Computed values

Hf₃Mo₃C₂N₄ [P-3m1]
functional: r2SCAN
N(E) within ~0.4 eV of E_F: 0.420 states/eV per atom

CaCdFe₅Zn₅ [P3m1]
functional: PBEsol
N(E) within ~0.4 eV of E_F: 0.754 states/eV per atom
spin polarization near E_F: -34.09 %
largest local magnetic moment (spin contribution): 2.250 μB